trigonal SnPb<sub>2</sub>Se<sub>2</sub>Te [P3m1]; MACE-MPA-0 (machine-learned potential) (remark: without LO-TO splitting); highest optical phonon frequency at Γ: 159 1/cm
tetragonal BiLa<sub>2</sub>O<sub>2</sub> [I4/mmm], +0.8% (001) biaxial strain; WC; electronic density of states near the Fermi level (within about 0.2 eV): 0.166 states/eV per atom
monoclinic ordered ZnS<sub>0.4</sub>Se<sub>0.2</sub>Te<sub>0.4</sub> [Cm], +2% biaxial strain in (001), no Poisson relaxation; GW (G₀W₀@r²SCAN); theoretical VBM–CBM gap: 2.1 eV
rhombohedral ordered Ba<sub>0.25</sub>Ca<sub>0.75</sub>Sn<sub>2</sub> [R32]; PBEsol; electronic density of states near the Fermi level (within about 0.4 eV): 0.315 states/eV per atom
trigonal Zr<sub>3</sub>SSe<sub>5</sub> [P3m1], under 2 GPa; GFN1-xTB (tight binding) (remark: doubtful: it relaxed to a cell whose proportions differ from the given one's by over 8%); lowest zone-center optical phonon frequency (negative if imaginary): 22.40 1/cm
orthorhombic Co<sub>2</sub>MoTa [Cmmm]; HSE06; electronic density of states near the Fermi level (within about 0.2 eV): 0.597 states/eV per atom; average band velocity magnitude at E<sub>F</sub>: 6.353 10⁵ m/s
monoclinic La<sub>6</sub>As<sub>2</sub>SbP<sub>3</sub> [C2/m]; PBEsol; V/N: 28 Å^3/atom
tetragonal NiPd<sub>5</sub> [P4/mmm]; EAM (force field); bulk modulus B: 181 GPa
BaSrO8 [C2]; r²SCAN; ρ<sub>calc</sub>: 4.430 g/cm³; mean nearest-neighbour (NN) spacing: 1.593 angstrom; cell parameter a: 4.942 angstrom; lattice parameter b: 8.181 angstrom; cell parameter along the c axis: 6.550 angstrom; lattice angle β of the conventional cell: 92.35 degrees
orthorhombic AuYSSe [Cmm2]; MACE-MPA-0 (machine-learned potential); V/N: 23 Å^3/atom
monoclinic PbSnC<sub>3</sub>Si<sub>3</sub> [Pm]; HSE06; speed of sound (shear waves, polycrystal): 2.226 km/s; Debye temperature Θ<sub>D</sub> from the average sound velocity: 293.5 K
tetragonal AsTe [I4/mmm]; LDA; electronic density of states near the Fermi level (within about 0.2 eV): 0.353 states/eV per atom; average band velocity magnitude at E<sub>F</sub>: 12.12 10⁵ m/s
AuSn2 [Pnnm]; BEEF-vdW (remark: doubtful: it relaxed to a cell whose proportions differ from the given one's by over 8%); lowest zone-center optical phonon frequency (negative if imaginary): 37.32 1/cm
K3Na6As2P [Immm]; r²SCAN; reciprocal of the direction-averaged inverse hole effective mass: 0.356 mₑ; highest Gamma-point phonon wavenumber of the calculated cell: 207.7 1/cm; enthalpy of mixing ΔH<sub>mix</sub> from the Fm-3m end members KNa<sub>2</sub>P and KNa<sub>2</sub>As: 1.098 meV per atom
rhombohedral ordered MgS<sub>0.25</sub>Se<sub>0.5</sub>Te<sub>0.25</sub> [R3m]; PBEsol; conduction-band effective mass: 0.20 mₑ
monoclinic Cu<sub>2</sub>BeGeSeS<sub>3</sub> [Cm]; r²SCAN; E<sub>f</sub>: -0.6 eV atom⁻¹
Cu2InAlSSe3 [P1]; r²SCAN; lowest zone-center optical phonon frequency (negative if imaginary): 61.59 1/cm
orthorhombic Co<sub>3</sub>Ni [Pmmm]; BLYP (remark: doubtful: it includes the strain energy of another functional's geometry); E<sub>f</sub>: 0.0 eV atom⁻¹
trigonal ordered Mg<sub>0.5</sub>Zn<sub>0.5</sub>Se [P3m1]; r²SCAN; E<sub>f</sub>: -1.1 eV atom⁻¹
tetragonal AuCuZr<sub>8</sub>Hf<sub>2</sub> [I4/mmm]; PBEsol; theoretical VBM–CBM gap: 0.0 eV
Ba2ZnIn [P4/mmm]; LAK; electronic density of states near the Fermi level (within about 0.2 eV): 0.735 states/eV per atom; average band velocity magnitude at E<sub>F</sub>: 3.761 10⁵ m/s
trigonal CoCs<sub>2</sub>S<sub>2</sub>F [P-3m1], +2.25% strain applied along the [0001] axis; r²SCAN; static ε<sub>r</sub>: 11
monoclinic InAgRb<sub>2</sub>Br<sub>4</sub> [P2/m]; optB88-vdW; E<sub>f</sub>: -1.4 eV atom⁻¹
rhombohedral Sn<sub>3</sub>HfS<sub>7</sub>Se [R3m]; r²SCAN (remark: without LO-TO splitting); highest optical phonon frequency at Γ: 334 1/cm